## *SiClOCH3 decomposition to *CH3O + *SiCl over the Si-terminated (021) facet of ZrSi2 (lattice constants c < a < b)
rev-vdW-DF2 results
remark: the barrier may be too low, as DFT didn't follow the whole path
d_TS(O-Si), breaking bond: 2.56 angstrom
rigid-slab imaginary frequency at the first-order saddle point, given as a positive number: 59 cm^-1
transition-state net Bader charge of the adsorbate: -0.93 e
ZPVE correction to the forward barrier height: -0.02 eV